First-principles data

- ZrO₂ (Pca2₁) doped with Sn at 6.25% of the cation sublattice, (001) epitaxial film, biaxial strain of -2%, alloy modelled by one Zr₃₀Sn₂O₆₄ SQS, spatially uniform switching via a tetragonal structure: r2SCAN meta-GGA (remark: not checked against measurements) switching barrier 45.5 meV per formula unit, energy of the reversed state relative to the start, with the dopants left in place 0.8 meV per formula unit, spontaneous polarization (half the charge switched along c) 57.5 μC/cm²
- Ca-doped polar orthorhombic HfO₂ (Pca2₁) with Ca on 6.25% of cation sites and charge-compensating vacancies on 3.12% of O sites, (001) epitaxial film, biaxial strain of -2%, alloy modelled by one Hf₃₀Ca₂O₆₂ SQS, spatially uniform switching via a tetragonal structure: DFT-LDA (remark: not checked against measurements) switching barrier 50.4 meV per formula unit, energy of the reversed state relative to the start, with the dopants left in place 45.9 meV per formula unit, spontaneous polarization (half the charge switched along c) 48.5 μC/cm²
- wurtzite AlN with Zn on 8.33% of the cation sites and Ti on 8.33% of the cation sites, (0001) film at +3% biaxial strain, one quasi-random Al40Zn4Ti4N48 cell, lowest unconstrained path found for polarization reversal in 48 formula units: GGA-PBEsol (remark: not checked against measurements) switching barrier 65.0 meV per formula unit
- HfO₂ (Pca2₁) doped with Sn at 6.25% of the cation sublattice, (001) epitaxial film, biaxial strain of -2%, alloy modelled by one Hf₃₀Sn₂O₆₄ SQS, spatially uniform switching where the spacer layers turn polar and the polar layers turn into spacers: r2SCAN meta-GGA (remark: not checked against measurements) switching barrier 89.2 meV per formula unit, energy of the reversed state relative to the start, with the dopants left in place 0.0 meV per formula unit, spontaneous polarization (half the charge switched along c) 57.4 μC/cm²
- Be-doped polar orthorhombic ZrO₂ (Pca2₁) with Be on 3.12% of cation sites and charge-compensating vacancies on 1.56% of O sites, (001)-oriented film at +2% biaxial strain, single Zr₃₁BeO₆₃ special quasirandom structure, lowest unconstrained polarization-switching path found for 32 formula units: r2SCAN+rVV10 (remark: not checked against measurements; the path passes a structure below both polar states; the saddle is unconfirmed) switching barrier 11.7 meV per formula unit
- polar orthorhombic (Pca21) ZrO2 with Gd on 12.5% of the cation sites and F on 6.25% of the anion sites, stress-free, one quasi-random Zr28Gd4O60F4 cell, lowest unconstrained path found for polarization reversal in 32 formula units: GGA-PBEsol (remark: not checked against measurements) switching barrier 39.4 meV per formula unit
- Nd-doped polar orthorhombic ZrO₂ (Pca2₁) with Nd on 6.25% of cation sites and charge-compensating vacancies on 1.56% of O sites, (111)-oriented film at 0% biaxial strain, single Zr₃₀Nd₂O₆₃ special quasirandom structure, lowest unconstrained polarization-switching path found for 32 formula units: r2SCAN+rVV10 (remark: not checked against measurements) switching barrier 27.5 meV per formula unit
- wurtzite AlN with Ga on 8.33% of the cation sites and Gd on 8.33% of the cation sites, stress-free, one quasi-random Al40Ga4Gd4N48 cell, uniform polarization reversal through the layered hexagonal structure: r2SCAN meta-GGA (remark: not checked against measurements) switching barrier 273.7 meV per formula unit, energy of the reversed state relative to the start, with the dopants left in place 3.2 meV per formula unit
- polar Pca2₁ phase of ZrO₂ with 6.25 cat.% Y and 3.12 cat.% Mo, zero stress, single Zr₂₉Y₂MoO₆₄ SQS, homogeneous polarization switching via the tetragonal phase: r2SCAN meta-GGA (remark: not checked against measurements) switching barrier 25.4 meV per formula unit, energy of the reversed state relative to the start, with the dopants left in place -5.9 meV per formula unit, spontaneous polarization (half the charge switched along c) 49.6 μC/cm²
- Ga-doped polar orthorhombic Hf₀.₇₅Zr₀.₂₅O₂ (Pca2₁) with Ga on 6.25% of cation sites and charge-compensating vacancies on 1.56% of O sites, zero stress, single Hf₂₃Zr₇Ga₂O₆₃ SQS, homogeneous polarization switching via Pbcm, O ions crossing the cation planes: GGA-PBEsol (remark: not checked against measurements) switching barrier 146.5 meV per formula unit, energy of the reversed state relative to the start, with the dopants left in place 5.0 meV per formula unit, spontaneous polarization (half the charge switched along c) 70.4 μC/cm²
- polar orthorhombic (Pca21) HfO2 with La on 6.25% of the cation sites and Ta on 6.25% of the cation sites, (001) film at 0% biaxial strain, one quasi-random Hf28La2Ta2O64 cell, uniform polarization reversal through the tetragonal structure: DFT-LDA (remark: not checked against measurements; the tetragonal structure is distorted) switching barrier 52.6 meV per formula unit, energy of the reversed state relative to the start, with the dopants left in place -6.2 meV per formula unit, spontaneous polarization (half the charge switched along c) 54.2 μC/cm²
- Sr-doped polar orthorhombic Hf₀.₅Zr₀.₅O₂ (Pca2₁) with Sr on 3.12% of cation sites and charge-compensating vacancies on 1.56% of O sites, (001) thin film, in-plane biaxial strain -2%, one Zr₁₆Hf₁₅SrO₆₃ quasirandom supercell, homogeneous ferroelectric switching along the Pbcm path in which O²⁻ penetrates the cation planes: HSE06 on r2SCAN+rVV10 geometries (remark: not checked against measurements) switching barrier 151.0 meV per formula unit
- Hf₀.₅Zr₀.₅O₂ (Pca2₁), (011) epitaxial film, biaxial strain of -3%, alloy modelled by one Hf₁₆Zr₁₆O₆₄ SQS, spatially uniform switching via a tetragonal structure: r2SCAN meta-GGA (remark: not checked against measurements) switching barrier 51.8 meV per formula unit, spontaneous polarization (half the charge switched along c) 58.1 μC/cm²
- Sr-doped polar orthorhombic ZrO₂ (Pca2₁) with Sr on 6.25% of cation sites and charge-compensating vacancies on 3.12% of O sites, (001) thin film, in-plane biaxial strain -2%, one Zr₃₀Sr₂O₆₂ quasirandom supercell, homogeneous ferroelectric switching along the Pbcm path in which O²⁻ penetrates the cation planes: r2SCAN meta-GGA (remark: not checked against measurements) switching barrier 116.7 meV per formula unit, energy of the reversed state relative to the start, with the dopants left in place 0.1 meV per formula unit, spontaneous polarization (half the charge switched along c) 61.3 μC/cm²
- Eu-doped polar orthorhombic Hf₀.₅Zr₀.₅O₂ (Pca2₁) with Eu on 6.25% of cation sites and charge-compensating vacancies on 1.56% of O sites, zero stress, single Hf₁₅Zr₁₅Eu₂O₆₃ SQS, homogeneous polarization switching via Pbcm, O ions crossing the cation planes: DFT-LDA (remark: not checked against measurements) switching barrier 140.7 meV per formula unit, energy of the reversed state relative to the start, with the dopants left in place 3.6 meV per formula unit, spontaneous polarization (half the charge switched along c) 66.0 μC/cm²
- polar Pca2₁ phase of ZrO₂ with 3.12 cat.% Mg and 6.25 cat.% Nb, no applied stress, Zr₂₉Nb₂MgO₆₄ quasirandom supercell (one configuration), homogeneous reversal via polar-spacer layer interchange: r2SCAN+rVV10 (remark: not checked against measurements; the band's highest image may be no saddle; another path to the same state is lower) switching barrier 90.8 meV per formula unit
- Al₀.₇₅Sc₀.₂₅N (wurtzite), Zn content 4.17% and Si content 4.17% of cation sites, zero external stress, single Al₃₂Sc₁₂Si₂Zn₂N₄₈ SQS cell, lowest-lying free (unconstrained) switching path found, 48-f.u. cell: r2SCAN+rVV10 (remark: not checked against measurements) switching barrier 77.2 meV per formula unit
- Ca-doped polar orthorhombic Hf₀.₅Zr₀.₅O₂ (Pca2₁) with Ca on 6.25% of cation sites and charge-compensating vacancies on 3.12% of O sites, (111) epitaxial film, biaxial strain of +2%, alloy modelled by one Hf₁₅Zr₁₅Ca₂O₆₂ SQS, spatially uniform switching where the spacer layers turn polar and the polar layers turn into spacers: GGA-PBEsol (remark: not checked against measurements) switching barrier 33.2 meV per formula unit, energy of the reversed state relative to the start, with the dopants left in place 28.0 meV per formula unit, spontaneous polarization (half the charge switched along c) 38.0 μC/cm²
- wurtzite Al0.67Sc0.33N with Ca on 2.08% of the cation sites and Ti on 2.08% of the cation sites, stress-free, one quasi-random Al30Sc16TiCaN48 cell, lowest unconstrained path found for polarization reversal in 48 formula units: r2SCAN+rVV10 (remark: not checked against measurements) switching barrier 65.8 meV per formula unit
- polar orthorhombic (Pca21) HfO2 with Gd on 12.5% of the cation sites, Si on 6.25% of the cation sites and compensating vacancies on 3.12% of the O sites, stress-free, one quasi-random Hf26Gd4Si2O62 cell, uniform polarization reversal with oxygen crossing the cation planes, through Pbcm: r2SCAN meta-GGA (remark: not checked against measurements; the polar phase is strongly distorted) switching barrier 207.8 meV per formula unit, energy of the reversed state relative to the start, with the dopants left in place 33.8 meV per formula unit, spontaneous polarization (half the charge switched along c) 78.1 μC/cm²
- Tb-doped polar orthorhombic Hf₀.₅Zr₀.₅O₂ (Pca2₁) with Tb on 18.8% of cation sites and charge-compensating vacancies on 4.69% of O sites, zero stress, single Hf₁₃Zr₁₃Tb₆O₆₁ SQS, homogeneous polarization switching via Pbcm, O ions crossing the cation planes: GGA-PBEsol (remark: not checked against measurements; the polar phase is strongly distorted; a more distorted form of the stress-free polar phase is lower) switching barrier 125.0 meV per formula unit, energy of the reversed state relative to the start, with the dopants left in place 36.7 meV per formula unit, spontaneous polarization (half the charge switched along c) 71.3 μC/cm²
- Sc-doped polar orthorhombic Hf₀.₂₅Zr₀.₇₅O₂ (Pca2₁) with Sc on 6.25% of cation sites and charge-compensating vacancies on 1.56% of O sites, zero stress, single Zr₂₃Hf₇Sc₂O₆₃ SQS, homogeneous polarization switching via the tetragonal phase: r2SCAN meta-GGA (remark: not checked against measurements) switching barrier 35.5 meV per formula unit, energy of the reversed state relative to the start, with the dopants left in place 4.4 meV per formula unit, spontaneous polarization (half the charge switched along c) 48.0 μC/cm²
- polar Pca2₁ phase of ZrO₂ with 3.12 cat.% Mg and 6.25 cat.% Ta, zero external stress, single Zr₂₉Ta₂MgO₆₄ SQS cell, lowest-lying free (unconstrained) switching path found, 32-f.u. cell: GGA-PBEsol (remark: not checked against measurements) switching barrier 35.4 meV per formula unit
- polar orthorhombic (Pca21) HfO2 with Al on 3.12% of the cation sites, Y on 3.12% of the cation sites and compensating vacancies on 1.56% of the O sites, stress-free, one quasi-random Hf30AlYO63 cell, uniform polarization reversal with oxygen crossing the cation planes, through Pbcm: r2SCAN meta-GGA (remark: not checked against measurements) switching barrier 161.3 meV per formula unit, energy of the reversed state relative to the start, with the dopants left in place -0.8 meV per formula unit, spontaneous polarization (half the charge switched along c) 71.8 μC/cm²
- substoichiometric polar Pca2_1 Hf₀.₅Zr₀.₅O₂ with uncompensated oxygen vacancies occupying 3.12% of the O sublattice, (001) thin film, in-plane biaxial strain -2%, one Hf₁₆Zr₁₆O₆₂ quasirandom supercell, homogeneous ferroelectric switching along the Pbcm path in which O²⁻ penetrates the cation planes: r2SCAN+rVV10 (remark: not checked against measurements) switching barrier 118.3 meV per formula unit, energy of the reversed state relative to the start, with the dopants left in place 1.6 meV per formula unit, spontaneous polarization (half the charge switched along c) 64.8 μC/cm²
- polar orthorhombic (Pca21) Hf0.5Zr0.5O2 with Lu on 6.25% of the cation sites and compensating vacancies on 1.56% of the O sites, (111) film at +2% biaxial strain, one quasi-random Hf15Zr15Lu2O63 cell, uniform polarization reversal through the tetragonal structure: r2SCAN+rVV10 (remark: not checked against measurements) switching barrier 31.7 meV per formula unit, energy of the reversed state relative to the start, with the dopants left in place 7.0 meV per formula unit, spontaneous polarization (half the charge switched along c) 44.0 μC/cm², spontaneous polarization (normal to the film) 25.0 μC/cm²
- substoichiometric polar Pca2_1 Hf₀.₅Zr₀.₅O₂ with uncompensated oxygen vacancies occupying 1.56% of the O sublattice, (111) epitaxial film, biaxial strain of +2%, alloy modelled by one Hf₁₆Zr₁₆O₆₃ SQS, spatially uniform switching via a tetragonal structure: r2SCAN meta-GGA (remark: not checked against measurements) switching barrier 43.6 meV per formula unit, energy of the reversed state relative to the start, with the dopants left in place -4.6 meV per formula unit, spontaneous polarization (half the charge switched along c) 46.6 μC/cm²
- AlN (wurtzite), Zn content 16.7% and Zr content 16.7% of cation sites, (0001) thin film, in-plane biaxial strain +1%, one Al₃₂Zn₈Zr₈N₄₈ quasirandom supercell, homogeneous ferroelectric switching along the path through the planar h-BN-like configuration: HSE06 on r2SCAN+rVV10 geometries (remark: not checked against measurements) switching barrier 253.3 meV per formula unit
- polar orthorhombic (Pca21) HfO2 with Pr on 6.25% of the cation sites and compensating vacancies on 1.56% of the O sites, stress-free, one quasi-random Hf30Pr2O63 cell, uniform polarization reversal with oxygen crossing the cation planes, through Pbcm: r2SCAN meta-GGA (remark: not checked against measurements) switching barrier 165.0 meV per formula unit, energy of the reversed state relative to the start, with the dopants left in place 5.6 meV per formula unit, spontaneous polarization (half the charge switched along c) 67.8 μC/cm²
- polar Pca2₁ phase of HfO₂ with 6.25 cat.% La and 6.25 cat.% Nb, (001) thin film, in-plane biaxial strain 0%, one Hf₂₈La₂Nb₂O₆₄ quasirandom supercell, homogeneous ferroelectric switching along the Pbcm path in which O²⁻ penetrates the cation planes: GGA-PBEsol (remark: not checked against measurements) switching barrier 152.2 meV per formula unit, energy of the reversed state relative to the start, with the dopants left in place 1.5 meV per formula unit, spontaneous polarization (half the charge switched along c) 68.6 μC/cm²
- GaN (wurtzite), Zn content 8.33% and Zr content 8.33% of cation sites, (0001) thin film, in-plane biaxial strain -2%, one Ga₄₀Zn₄Zr₄N₄₈ quasirandom supercell, homogeneous ferroelectric switching along the path through the planar h-BN-like configuration: GGA-PBEsol (remark: not checked against measurements) switching barrier 522.4 meV per formula unit, energy of the reversed state relative to the start, with the dopants left in place 2.1 meV per formula unit, spontaneous polarization (half the charge switched along c) 136.0 μC/cm²
- GaN (wurtzite), Be content 8.33% and Sn content 8.33% of cation sites, stress-free, one Ga₄₀Be₄Sn₄N₄₈ SQS, homogeneous ferroelectric reversal along the path through the layered-hexagonal nonpolar reference: r2SCAN meta-GGA (remark: not checked against measurements) switching barrier 429.0 meV per formula unit, energy of the reversed state relative to the start, with the dopants left in place 0.0 meV per formula unit, spontaneous polarization (half the charge switched along c) 133.0 μC/cm²